According to DFT (LDA), CrPt6Cu (Fm-3m) (remark: doubtful: it includes the strain energy of another functional's geometry) has an enthalpy of formation of -0.13 eV/atom.
At the DFT (LDA) level, Ni3Li (Pmm2) shows a total magnetic moment per atom of 0.28 Bohr magnetons per atom.
According to rMS-RPBEl, Fe5Ga2Al (I4/mmm) (magnetic ordering: ferromagnetic) (remark: doubtful: it relaxed to a cell whose proportions differ from the given one's by over 8%) has an average DOS within approximately ±0.2 eV of the Fermi level of 0.695 states/eV per atom, a spin polarisation of the electronic states near the Fermi level of -45.94 % and a largest atomic spin magnetic moment of 2.540 Bohr magnetons.
According to SevenNet-0 (machine-learned potential), BaGdO6I (P312) has an average volume per atom of 17.6 Å³ per atom.
At the DFT-PBEsol level, SnGe7C2 (I-4m2) (+1.5% uniaxial strain along [100]) shows an average volume per atom of 19.1 Å³ per atom.
At the mBEEF level, MgSbTe2Cl (C2/m) shows a hole effective mass m_h* harmonically averaged over directions of 0.614 mₑ.
At the HSE12s level, TiRuPtCu (Pmmm) (P = 6 GPa) shows an average DOS within approximately ±0.2 eV of the Fermi level of 0.517 states/eV per atom and an avg. Fermi velocity v_F of 4.038 10⁵ m/s.
At the HSE06@PBE level, HfZrO4 (P-4m2) (+1.2% biaxial strain in the (001) plane) shows a computed smallest direct gap of 6.169 eV.
According to DFT-r2SCAN, Zr4MnCu (P4/mmm) has an average DOS within approximately ±0.2 eV of the Fermi level of 0.962 states/eV per atom.
According to DFT (LDA), an isolated sheet of WMoO6 (biaxial strain ε_∥ = +0.8%) has an average electron effective mass of 0.63 mₑ.
At the MS0 level, Cs2SrS2O8 (R-3m) (remark: doubtful) shows a hole effective mass m_h* harmonically averaged over directions of 7.683 mₑ.
According to MACE-MPA-0 (machine-learned potential), NbMoCu2Al4 (C222) has an average volume per atom of 14.8 Å³ per atom.
At the DSH level, C4S6 (P21/c) (P = 6 GPa) shows a computed smallest direct gap of 1.986 eV.
According to HISS, TiV2Mn (Fm-3m) has an average DOS within approximately ±0.2 eV of the Fermi level of 1.180 states/eV per atom and an avg. Fermi velocity v_F of 4.008 10⁵ m/s.
At the MACE-MPA-0 (machine-learned potential) level, Mo6IrRh (Pm-3) shows an average volume per atom of 15.3 Å³ per atom.
According to DFT-PBEsol, CoPt7Si2 (I4/mmm) has a total magnetic moment per atom of 0.27 Bohr magnetons per atom.